Task: estimate the r2SCAN+rVV10 result for BeIn2Te4 (I-4).
Answer: net magnetization 0.0 μ_B/atom

Task: estimate the HSE06 result for La3SbSe3 (C2).
Answer: theoretical band gap E_g 0.8 eV

Q: What does RPBE give for ThSnF6 (P3) (compare: mixture)?
A: The RPBE band gap is 4.63 eV.

Q: What does r²SCAN give for KNa2AuO2 (Pnnm)?
A: The density is 4.86 g/cm^3, the ΔE vs. competing phases is -22 meV/atom and the cohesive energy is 3.23 eV per atom.